DFT results

When cubic Hf₄BO₃ [Pm3̄m, No. 221] is calculated with LDA, the density of states within about 0.2 eV of the Fermi level is 0.434 states/eV per atom.
When rhombohedral NiPd₂Sb₄ [R3̄m, No. 166] is calculated with PBEsol, the density of states within about 0.2 eV of the Fermi level is 0.540 states/eV per atom.
When hexagonal NbVSe₂Te₂ [P6̄m2, No. 187] is calculated with PBEsol, the density of states within about 0.2 eV of the Fermi level is 0.708 states/eV per atom, the spin polarisation near the Fermi level is -0.42 % and the largest spin moment on one atom is 1.237 μB.
We ran r2SCAN on orthorhombic AlAg₇ [Fmmm, No. 69] (under +1.5% shear between [010] and [100]) and found that its density of states within about 0.2 eV of the Fermi level is 0.272 states/eV per atom, its energy relative to the unstrained cell is 0.581 meV/atom and its shear stress is 0.747 GPa.
When rhombohedral In₂Ge₅ [R3̄m, No. 166] is calculated with MS-PBEl (remark: doubtful), the density of states within about 0.2 eV of the Fermi level is 0.426 states/eV per atom.
When tetragonal Ag₂CoSc₃ [P4/mmm, No. 123] is calculated with PBEsol+SOC, the density of states within about 0.2 eV of the Fermi level is 0.829 states/eV per atom, the largest spin moment on one atom is 0.650 μB and the largest orbital moment on one atom, in size is 0.038 μB.
We ran r2SCAN+rVV10 on orthorhombic InPd₄ [Imma, No. 74] and found that its density of states within about 0.2 eV of the Fermi level is 0.647 states/eV per atom.
When BaVO3 [Pm-3m] (+3% uniaxial strain along [111]) is calculated with LAK, the density of states within about 0.2 eV of the Fermi level is 0.308 states/eV per atom and the spin polarisation near the Fermi level is 99.96 %.